Calculated properties

MS-PBEl predicts that Y₂AgSi in Fm3̄m has an electronic DOS in a window of about ±0.2 eV centered on the Fermi energy of 0.732 states/eV per atom and a mean magnitude of the group velocity on the Fermi surface of 3.173 10⁵ m/s.